SiO2/Si(001) stack (structure 2), Si atom (bonded to 4 Si at 2.35 to 2.36 Å; 9.2 Å into the Si from the interface) in a stack by r2SCAN ΔSCF on HSE06 geometries (remark: atoms' shifts narrowly missed their lab check; one small model of the interface; the frozen core made Si's shifts 12% too large in test molecules) => Si 2p binding energy shift relative to the average inside the Si layer 0.01 eV
diamond cubic Si (Fd-3m), B on Si's site next to interstitial O, charge -1, atom: Si with 1 O at 1.62 Å, 1 B at 2.03 Å and 2 Si at 2.38 Å, 1.6 Å from the defect by HSE06 ΔSCF on r2SCAN geometries (remark: such values missed their lab check; one k-point can split like atoms by about 0.3 eV; the frozen core may make Si's shifts 10 to 20% too large) => Si 2p core-level shift relative to the perfect crystal 0.19 eV
SiO2/4H-SiC(11-20) stack, Si atom (bonded to 2 O at 1.61 to 1.63 Å and 2 C at 1.89 to 1.92 Å; bonded to the added C; 0.8 Å into the amorphous SiO2 from the interface) at interstitial C (charge 0; 0.8 Å into the amorphous SiO2 from the interface) in a stack by r2SCAN ΔSCF on HSE06 geometries (remark: atoms' shifts narrowly missed their lab check; one small model of the interface; atoms move off their sites; the frozen core made Si's shifts 12% too large in test molecules) => defect-induced shift in the Si 2p binding energy of the same atom -0.52 eV